bilayer of GaSe-type In2SSe (S-In-In-Se from the bottom) on InSe midway between AbbA BaaB and AbbA CbbC stacking, stacking listed bottom to top, anions in uppercase, layers strained to a common in-plane lattice constant by HSE06-D3(BJ) on r2SCAN+rVV10 geometries (remark: not checked against measurements; sensitive to the layer spacing, which this method didn't relax) -> energy relative to AbbA BaaB stacking 25.34 meV per unit cell